monoclinic HfO2 with a fluorinated (001) face carrying bridging fluorine at an areal density of 7.6 nm⁻², surface Hf atom (bonded to 4 O and 2 F, and to F of the adsorbate; 1.0 Å below the adsorbate-free surface's top heavy atom) beside intact adsorbed MoF6, θ = 0.95 nm⁻² by r²SCAN+rVV10 (remark: one of several forms of this termination; the surface is metastable, as it has a lower form; partly dissociated, with a bond stretched by over 18%; at best metastable, as a reacted form is lower) → d_min(Hf–O) 2.02 angstrom, d_max(Hf–O) 2.25 angstrom, d_min(Hf–F) 2.05 angstrom, d_max(Hf–F) 2.12 angstrom, Hf(surface)-F(adsorbate) bond distance 2.15 angstrom